Computed values

Within hybrid DFT (HSE06), Si on Al's site next to Zn on Al's site in wurtzite AlN (space group P63mc) (in its lowest form at each charge) (remark: not checked against measurements) is found to have a relaxation volume (charge 0) of 0.2 Å³, a slope of the formation energy with tensile biaxial strain in the (001) plane (charge 0) of 6 meV/%, a slope of the formation energy with tensile strain under uniaxial stress along [100] (charge 0, minimum over orientations) of -6 meV/% and a slope of the formation energy with tensile strain under uniaxial stress along [100] (charge 0, maximum over orientations) of 6 meV/%.

Within r2SCAN+rVV10, the band of the antisymmetric Mo-C stretch of C bonded to Mo and O (mixed with the skeletal bend at C bonded to Mo and O; skeletal bend at Mo bonded to five C and O; 3 modes per cell) at the reacting site after the step Mo(CO)6 → Mo(CO)5* + CO on α-cristobalite SiO2(101) with 4.9 single silanols per nm² (1.6 nm² cell) (remark: such values missed their lab check in r2SCAN+rVV10; the product may have lower forms; less sure, as it couples to atoms that were held) is found to have a harmonic wavenumber of the band's lowest mode of 366 cm-1 and a harmonic wavenumber of the band's highest mode of 394 cm-1.

Zirconium replacing indium in Al₃InP₄ (space group P-43m) (ordered phase of the alloy) was studied in DD-RSH-CAM (remark: less sure for a partly filled d or f shell; this method missed its lab check), where its transition level above valence band (+1/0) equals 1.80 eV and its transition level below conduction band (+1/0) equals 0.75 eV.

CH2CHCHC adsorbed on Co(0001) was studied in rev-vdW-DF2, where its shortest bond from adsorbate C to surface Co equals 1.85 Å, its longest C-C bond length within the adsorbate equals 1.46 Å and its longest C-H bond length within the adsorbate equals 1.11 Å.

Interstitial hydrogen neighboring titanium replacing hafnium in zircon-type HfSiO₄ (q = +1) was studied in DFT (r2SCAN) (remark: such values missed their lab check; the frozen core may make Si's shifts 10 to 20% too large), where its initial-state Si 2p binding-energy shift from the perfect crystal (one atom 2.9 Å from the defect's centre) equals 0.80 eV and its initial-state Si 2p binding-energy shift from the perfect crystal (one atom 3.7 Å from the defect's centre) equals 0.32 eV.

Within DFT (r2SCAN), lead replacing beryllium in bromellite (BeO) is found to have a distance from the Pb atom to its nearest neighbour, O (charge -1) of 2.20 Å, a displacement of the Pb atom from the lattice site (charge -1) of 0.18 Å, a distance from the Pb atom to its nearest neighbour, O (charge -2) of 2.21 Å, a displacement of the Pb atom from the lattice site (charge -2) of 0.23 Å, a distance from the Pb atom to its nearest neighbour, O (charge -4) of 2.19 Å and a displacement of the Pb atom from the lattice site (charge -4) of 0.28 Å.

An O atom (bonded to 2 Ga and 1 Zn; 3.01 Å from the defect) at interstitial H (charge -1; as a hydroxyl; nearest metals Zn at 2.2 Å, Ga at 2.2 Å, In at 2.7 Å, Zn at 2.8 Å and Ga at 3.1 Å) in amorphous mixed oxide of indium, gallium and zinc in the atomic proportions 1:2:1 was studied in LAK on r2SCAN geometries (remark: such values missed their lab check; a learned potential made the glass; metals trap two of the electrons, and in HSE06 such forms are almost never as stable as charge +1), where its quadrupole coupling C_Q of ¹⁷O equals 3.01 MHz.

Within TASK on r2SCAN+rVV10 geometries, a shorted capacitor of polar (Pca21) HfO2 (001) between N-ended WN(0001) electrodes (8 cation planes thick, NiAs-type WN strained to fit the film, abrupt single-domain model, polarization counted from cubic fluorite) (remark: the same calculation in HSE06 missed its lab check; the electrode is strained by up to 6.7%; an electrode reconstructed) is found to have a hole barrier (interface that the polarization points toward) of 0.28 eV.

A Ga atom (bonded to 5 O; 3.49 Å from the defect) at an O vacancy holding one H (charge +1; as H on metal; the missing O was bonded to 3 Ga and 1 Zn; nearest metals Ga at 1.7 Å, Ga at 2.1 Å, Ga at 2.3 Å, Zn at 2.8 Å and Ga at 3.5 Å) in amorphous Ga-Zn oxide (Ga:Zn = 5:1) was studied in DFT (r2SCAN) (remark: not checked against measurements; a learned potential made the glass; without the cell's charged background, about 0.2 eV higher per unit of positive charge; with the core hole its sign may differ), where its initial-state Ga 1s binding-energy shift (relative to its element's mean in the defect-free film) equals 0.14 eV and its initial-state Ga 1s binding-energy shift (relative to the same atom without the defect) equals 0.11 eV.

an α-PbO₂-type (TiO₂)_16 cell with Be occupying 1 and Sb occupying 2 of the Ti positions (lowest-energy configuration found, zero stress) was studied in DFT-PBEsol (remark: the same calculation in r2SCAN+rVV10 missed its lab check; the rutile cell is partly reconstructed; the rutile cell can't hold a distortion that may lower it; the α-PbO2-type cell is partly reconstructed; these methods wrongly put other TiO2 phases below rutile; the α-PbO2-type cell's phonons weren't tested), where its energy relative to the rutile phase equals 0.6 meV per formula unit.

An O atom (bonded to 2 In and 2 Zn; 3.24 Å from the defect) at interstitial H (charge +1; as a hydroxyl; nearest metals In at 2.6 Å, In at 2.7 Å, In at 2.7 Å, In at 3.0 Å and In at 3.1 Å) in amorphous In-Ga-Zn oxide (In:Ga:Zn = 4:1:1) was studied in DFT (r2SCAN) (remark: such values missed their lab check; a learned potential made the glass), where its quadrupole coupling C_Q of ¹⁷O equals 2.26 MHz and its field-gradient asymmetry η equals 0.31.

Within PBEsol ΔSCF on r2SCAN geometries, titanium replacing zirconium neighboring silicon replacing zirconium in monoclinic ZrO₂ (space group P2₁/c) (charge 0, atom: Ti with 7 O at 1.87 to 2.38 Å and 1 Si at 2.87 Å, part of the defect) (remark: such values missed their lab check, which had only other elements) is found to have a core-level Ti 2p binding-energy shift (relative to Ti on Zr's site at charge 0) of 0.03 eV.